Task: estimate the HSE06+D3(BJ) result for SO3 (space group P21/c, #14) (under +4.5% shear between [001] and [010]) (remark: without LO-TO splitting).
Answer: ω_max(Γ) 1564 cm^-1

Task: estimate the r2SCAN meta-GGA result for Co2Fe3 (space group C2/m).
Answer: lattice parameter along the a axis 11.69 angstrom, length of lattice vector b 4.007 angstrom, length of lattice vector c 2.461 angstrom, mass density 8.302 g/cm³, mean nearest-neighbor separation 2.446 angstrom and cell angle beta (conventional cell) 98.05 degrees

Q: What does r2SCAN meta-GGA give for AuAsO2 (space group P21/m)?
A: The static ε_r is 13.

Q: What does DFT (PBEsol) give for CsNaMg2Sb2 (space group P-3m1, #164)?
A: The B_0 is 24 GPa.

Q: What does M06-SX give for HfCuNi (space group I4mm, #107)?
A: The DOS near E_F (about ±0.2 eV) is 0.228 states/eV per atom and the average v_F is 7.876 10⁵ m/s.

Q: What does HSE06 hybrid DFT give for FeCo2Sb (space group I4/mmm, #139) (remark: doubtful: it relaxed to a cell whose proportions differ from the given one's by over 8%)?
A: The cell volume per atom is 14 Å^3/atom.

Task: estimate the OFR2 result for TiW2C2 (space group Immm, #71).
Answer: DOS near E_F (about ±0.2 eV) 0.419 states/eV per atom

Q: What does HSE06 hybrid DFT give for MgLu3O (space group R-3m) (on the lattice of MgGd3O)?
A: The theoretical VBM–CBM gap is 0.0 eV.

Q: What does WC give for Zr4N3 (space group I4/mmm, #139)?
A: The DOS near E_F (about ±0.2 eV) is 0.502 states/eV per atom.

Task: estimate the HSE06 hybrid DFT result for CaMg2H6 (space group P4/mmm, #123).
Answer: theoretical smallest direct gap 3.437 eV

Task: estimate the DFT (PBEsol) result for KAcSn2Se4 (space group I4/mmm, #139).
Answer: formation energy from the elements -1.1 eV/atom

Task: estimate the r²SCAN-L result for Cu2Sn (space group Fm-3m, #225).
Answer: DOS near E_F (about ±0.2 eV) 0.394 states/eV per atom and average v_F 10.80 10⁵ m/s

Q: What does HSEsol give for Ru5Ni (space group P-6m2) (at 20 GPa)?
A: The cell volume per atom is 12 Å^3/atom.

Q: What does CHGNet 0.3.0 (machine-learned potential) give for BaNiSO (space group Cmcm)?
A: The Debye characteristic temperature from elastic data is 199.2 K.

Task: estimate the DFT-LDA result for In4NPAs2 (space group I-4, #82).
Answer: formation energy from the elements -0.1 eV/atom

Task: estimate the DFT (PBEsol) result for GePtO4 (space group P2/m, #10).
Answer: S-wave velocity of the polycrystalline material 3.530 km/s and Debye characteristic temperature from elastic data 541.8 K